Crystal & Symmetry & System & Theory & Result \\
\hline
HfVCN & Pmn21 & - & PET-MAD-S 1.6 (machine-learned potential) & bulk modulus 240 GPa \\
Ga$_{2}$TaTi$_{3}$N$_{2}$ & P3m1, #156 & - & hybrid DFT (HSE06) & theoretical band gap 0.00 eV \\
AgSr$_{2}$ & Pnnm, #58 & - & hybrid DFT (HSE06) & elastic Debye temperature 135.6 K \\
ordered CaIn$_{0.5}$Ga$_{0.5}$N & P4mm, #99 & at p = 3 GPa & DFT (PBEsol) & lowest optical phonon at the zone centre (negative if imaginary) 111.5 cm⁻¹ \\